[PET-OMAD-S (machine-learned potential)] TiAgAl₂ [P4/mmm], (110) facet, 6.1 Å film: E_surf = 1.52 J m-2
[PBE] PdAu [R3̄m], (112̄0) facet, 5.7 Å film: E_surf = 1.29 J m-2
[PBE] B₂NP [R3m], (112̄0) facet, 7.3 Å film: E_surf = 0.49 J m-2
[RPBE] Ru₃Ga [P6₃/mmc], (0001) facet, 6.5 Å film (remark: doubtful: it includes the strain energy of another functional's geometry): E_surf = 1.38 J m-2